Simulation summary

Substitutional As on the In site (AsIn) in indium gallium zinc oxide (ZnInGaO<sub>4</sub>) (No. 160) was studied in DFT-r2SCAN (remark: this charge state isn't settled), where its nearest-neighbour As–O distance, charge state +2 equals 1.89 Å, its As dopant offset from the lattice site at q = +2 equals 0.00 Å, its nearest-neighbour As–O distance, charge state 0 equals 2.12 Å and its As dopant offset from the lattice site at q = 0 equals 0.02 Å.
An interstitial As atom (As<sub>i</sub>) in β-gallia (No. 12) was studied in DD-RSH-CAM, where its nearest-neighbour As–O distance, charge state +5 equals 1.80 Å, its nearest-neighbour As–O distance, charge state +3 equals 1.69 Å, its nearest-neighbour As–O distance, charge state +1 equals 1.96 Å and its nearest-neighbour As–O distance, charge state -1 equals 1.69 Å.
Substitutional As on the Ti site (AsTi) in rhombohedral barium titanium oxide was studied in DFT-r2SCAN, where its nearest-neighbour As–O distance, charge state +1 equals 1.83 Å, its As dopant offset from the lattice site at q = +1 equals 0.09 Å, its nearest-neighbour As–O distance, charge state -1 equals 1.85 Å and its As dopant offset from the lattice site at q = -1 equals 0.31 Å.
Substitutional As on the Ti site (AsTi) in tetragonal lead titanium oxide was studied in DD-RSH-CAM, where its nearest-neighbour As–O distance, charge state +1 equals 1.68 Å, its As dopant offset from the lattice site at q = +1 equals 0.01 Å, its nearest-neighbour As–O distance, charge state -1 equals 1.73 Å and its As dopant offset from the lattice site at q = -1 equals 0.29 Å.
An interstitial As atom (As<sub>i</sub>) in cubic yttrium(III) oxide was studied in DFT-r2SCAN, where its nearest-neighbour As–O distance, charge state +5 equals 1.87 Å, its nearest-neighbour As–O distance, charge state +3 equals 1.81 Å, its nearest-neighbour As–O distance, charge state -1 equals 1.98 Å and its nearest-neighbour As–Y distance, charge state -3 equals 2.52 Å.
Substitutional As on the O site (AsO) in cubic cerium(IV) oxide was studied in DFT-HSE06 (remark: this charge state isn't settled), where its nearest-neighbour As–O distance, charge state +1 equals 1.85 Å, its As dopant offset from the lattice site at q = +1 equals 0.30 Å, its nearest-neighbour As–Ce distance, charge state -1 equals 2.61 Å and its As dopant offset from the lattice site at q = -1 equals 0.00 Å.
Substitutional As on the Li site (AsLi) in ferroelectric lithium tantalate was studied in DFT-r2SCAN, where its nearest-neighbour As–O distance, charge state +4 equals 1.82 Å, its As dopant offset from the lattice site at q = +4 equals 0.25 Å, its nearest-neighbour As–O distance, charge state +2 equals 2.00 Å and its As dopant offset from the lattice site at q = +2 equals 0.13 Å.
Within DFT-r2SCAN, As on O's site in Pb2ZrTiO6 (R3m) (on the 9b site with 1 Zr + 1 Ti + 1 Pb neighbours at a mean 2.19 Å) is found to have a nearest-neighbour As–O distance, charge state +5 of 1.78 Å, an As dopant offset from the lattice site at q = +5 of 1.82 Å, a nearest-neighbour As–O distance, charge state +3 of 1.82 Å, an As dopant offset from the lattice site at q = +3 of 0.93 Å, a nearest-neighbour As–Ti distance, charge state -1 of 2.37 Å and an As dopant offset from the lattice site at q = -1 of 0.44 Å.
Substitutional As on the Zr site (AsZr) in polar orthorhombic zirconium oxide was studied in DD-RSH-CAM, where its nearest-neighbour As–O distance, charge state +1 equals 1.77 Å, its As dopant offset from the lattice site at q = +1 equals 0.28 Å, its nearest-neighbour As–O distance, charge state -1 equals 1.79 Å and its As dopant offset from the lattice site at q = -1 equals 0.46 Å.
Within DFT-r2SCAN, substitutional As on the Te site (AsTe) in alpha-tellurium dioxide (No. 92) is found to have a nearest-neighbour As–O distance, charge state +1 of 1.68 Å and an As dopant offset from the lattice site at q = +1 of 0.50 Å.
Within DFT-r2SCAN, substitutional As on the O site (AsO) in HZO (HfZrO<sub>4</sub>) (No. 4) (ordered alloy, 2a site coordinated by 2 Zr, 1 Hf and 1 O at an average distance of 2.21 Å) is found to have a nearest-neighbour As–O distance, charge state +1 of 1.93 Å, an As dopant offset from the lattice site at q = +1 of 0.69 Å, a nearest-neighbour As–Zr distance, charge state 0 of 2.42 Å, an As dopant offset from the lattice site at q = 0 of 0.52 Å, a nearest-neighbour As–Zr distance, charge state -1 of 2.41 Å and an As dopant offset from the lattice site at q = -1 of 0.58 Å.
Substitutional As on the Li site (AsLi) in ferroelectric LN was studied in DFT-r2SCAN, where its nearest-neighbour As–O distance, charge state +4 equals 1.82 Å, its As dopant offset from the lattice site at q = +4 equals 0.18 Å, its nearest-neighbour As–O distance, charge state +2 equals 1.95 Å and its As dopant offset from the lattice site at q = +2 equals 0.11 Å.
An interstitial As atom (As<sub>i</sub>) in zeta-niobia was studied in DFT-HSE06, where its nearest-neighbour As–O distance, charge state +5 equals 1.79 Å, its nearest-neighbour As–O distance, charge state +3 equals 1.81 Å, its nearest-neighbour As–O distance, charge state +2 equals 1.81 Å and its nearest-neighbour As–O distance, charge state -1 equals 2.01 Å.
Within DFT-r2SCAN, substitutional As on the O site (AsO) in alpha-beryllia is found to have a nearest-neighbour As–O distance, charge state +5 of 1.77 Å, an As dopant offset from the lattice site at q = +5 of 1.24 Å, a nearest-neighbour As–O distance, charge state +3 of 1.90 Å, an As dopant offset from the lattice site at q = +3 of 0.41 Å, a nearest-neighbour As–Be distance, charge state +2 of 2.17 Å and an As dopant offset from the lattice site at q = +2 of 0.19 Å.
As on W's site in WO3 (P21/c) was studied in DD-RSH-CAM (remark: this charge state isn't settled), where its nearest-neighbour As–O distance, charge state -1 equals 1.69 Å, its As dopant offset from the lattice site at q = -1 equals 0.03 Å, its nearest-neighbour As–O distance, charge state -2 equals 1.68 Å and its As dopant offset from the lattice site at q = -2 equals 0.05 Å.
Within DFT-HSE06, an interstitial As atom (As<sub>i</sub>) in α-aluminium oxide (remark: the guest may have taken a host atom's site) is found to have a nearest-neighbour As–O distance, charge state +5 of 1.75 Å and a nearest-neighbour As–Al distance, charge state -3 of 2.14 Å.